DFT results

hybrid DFT (HSE06) gives CsZnP (P-6m2) a mean atomic volume of 29 A^3/atom.
PBEsol+D3 predicts that Ga2AlNP2 (P3m1) has a mean atomic volume of 17 A^3/atom.
DFT (PBEsol) gives BaZnGa₂Al (I-4m2) a mean atomic volume of 21 A^3/atom.
DFT (PBEsol) predicts that In2Ga3P3Te2Se (Pmm2) has a mean atomic volume of 25 A^3/atom.